WC predicts that AgNi2Au2Sn (Imm2, #44) (remark: doubtful: the cell and its end members may not have kept one structure) has an excess enthalpy over a mechanical mixture of F-43m AgNi4Sn and F-43m AgAu4Sn of 37.74 meV per atom.